First-principles data

Sr3Ir (space group Cmcm), (010) surface
functional: RPBE
adsorption energy of C by RPBE: 2.60 eV
adsorption energy of CH3 by RPBE: 0.62 eV
adsorption energy of C less that of CH3 by RPBE: 1.98 eV

Cr3Nb9S16 (space group P-6), (10-10) surface
functional: RPBE
adsorption energy of C by RPBE: 2.30 eV

Ni9Co3Mg2P7 (space group P-6), (10-11) slab
functional: RPBE
adsorption energy of C by RPBE: 2.65 eV

inverse Heusler GaCoFe2, (110) slab
functional: RPBE
adsorption energy of C by RPBE: 1.30 eV
adsorption energy of O by RPBE: -0.44 eV
adsorption energy of C less that of O by RPBE: 1.74 eV

Cu11IrNi14Co18 (space group R3m), (0001) slab
functional: RPBE
adsorption energy of C by RPBE: 4.11 eV

GaInNi4Mn2 (space group P4/mmm), (112) slab
functional: RPBE
adsorption energy of C by RPBE: 2.09 eV
adsorption energy of O by RPBE: -0.05 eV
adsorption energy of C less that of O by RPBE: 2.14 eV

B20 RhSi (space group P213)
functional: RPBE
remark: +3.02 eV on another face
adsorption energy of C by RPBE: 3.41 eV

CoCeC2 (space group Amm2), (111) slab
functional: RPBE
adsorption energy of C by RPBE: 2.32 eV
adsorption energy of CH3 by RPBE: -0.03 eV
adsorption energy of C less that of CH3 by RPBE: 2.35 eV